Simulation summary

α-cristobalite SiO2(101) surface with 4.9 single silanols/nm², etch step (*O)3Si(NH2) + HF(g) + H2O(g) → (*O)3SiF + H2O(g) + NH3(g) (HF replacing NH2, with H2O as the proton's relay), simulation cell of 1.63 nm²
functional: transition-state theory on HSE06-D3(BJ)//r2SCAN+rVV10
remark: r2SCAN+rVV10 missed its lab check on barriers; the products lie above the transition state
log₁₀ of the surface reaction rate constant k (s⁻¹) from the adsorbed state at 25 °C: 0.6
log₁₀ of the surface reaction rate constant k (s⁻¹) from the adsorbed state at 250 °C: 5.1
log₁₀ of the surface reaction rate constant k (s⁻¹) from the adsorbed state at 600 °C: 7.4

H-terminated Si(001)-(2×1) except at the reaction site, reaction SnH4(g) → SnH3* + H* (dissociative adsorption; SnH3 goes to the Ge atom and H to the Si atom) at the two atoms of one dimer (bare Si and bare Ge), A = 2.36 nm² per surface cell
functional: transition-state theory on rev-vdW-DF2//r2SCAN+rVV10
remark: r2SCAN+rVV10 missed its lab check on barriers
log10 k (s⁻¹) for barrier crossing from the adsorbed state, 1000 °C: 11.9

H-terminated Si(001)-(2×1) except at the reaction site, reaction Ge2H6(g) → Ge2H5* + H* (dissociative adsorption) at the two atoms of one dimer (bare Si and bare Si), A = 2.36 nm² per surface cell
functional: transition-state theory on HSE06-D3(BJ)//r2SCAN+rVV10
remark: r2SCAN+rVV10 missed its lab check on barriers
log10 k (s⁻¹) for barrier crossing from the adsorbed state, 800 °C: 11.3
log10 k (s⁻¹) for barrier crossing from the adsorbed state, 1000 °C: 11.5